First-principles data

| formula | space group | system | functional | remark | theoretical E_gap [eV] |
|---|---|---|---|---|---|
| Pt3P2S8 | P-3m1, no. 164 | - | DFT-HSE06 | - | 3.2 |
| HgH10C6O2 | P21/c, no. 14 | - | DFT-HSE06 | - | 4.3 |
| SnAl2Te | I-42d, no. 122 | - | HSE06+D3 | - | 1.6 |
| CaSnTeO6 | P312 | - | DFT-HSE06 | - | 4.6 |
| Ir16O48Cl | R3, no. 146 | spin-unpolarized | DFT-r2SCAN | - | 0.0 |
| molybdenite (MoS2) | P63/mmc, no. 194 | - | DFT-HSE06 | - | 1.5 |
| TiZr3Ba4O12 | I4mm, no. 107 | - | DFT-HSE06 | - | 4.2 |
| InAsTe3 | Cmc21, no. 36 | - | r2SCAN+rVV10 | - | 0.5 |
| LaP3O9 | C2221, no. 20 | - | DFT-HSE06 | - | 7.6 |
| CdHg2Te2S | Cc, no. 9 | - | DFT-HSE06 | - | 0.5 |
| WTe4O5F20 | P-1, no. 2 | - | DD-r2SCANH with spin-orbit coupling | - | 8.3 |
| CsScP2S7 | C2 | start: r²SCAN | GW (G0W0 from r2SCAN) | - | 4.1 |
| RuSc3C4 | Immm, no. 71 | - | DFT-PBEsol | - | 0.0 |
| SrSCl | Immm, no. 71 | - | DD-r2SCANH with spin-orbit coupling | - | 4.5 |
| V2As4O15 | P21 | - | DFT-HSE06 | - | 3.7 |
| Ti9MgSc8B36 | R-3m, no. 166 | - | DFT-r2SCAN | - | 0.0 |
| Ni3Sn-type Al3La | - | - | DFT-r2SCAN | - | 0.0 |
| Cu2CdSiTe4 | Pmn21 | - | DFT-HSE06 | - | 1.4 |
| Rh3Zr5 | P63/mcm, no. 193 | - | DFT-r2SCAN | - | 0.0 |
| Pt5Y | P6/mmm, no. 191 | - | DFT-r2SCAN | - | 0.0 |
| SnIn8Si7O28 | Cm, no. 8 | - | r2SCANh | - | 4.2 |
| PrCuS2 | P21/c | - | DD-r2SCANH | 4f levels left out | 2.1 |
| InCd2NaTe4 | I-42m, no. 121 | - | DD-r2SCANH with spin-orbit coupling | - | 1.9 |
| Ti7ZrO16 | Immm, no. 71 | - | r2SCANh | - | 3.2 |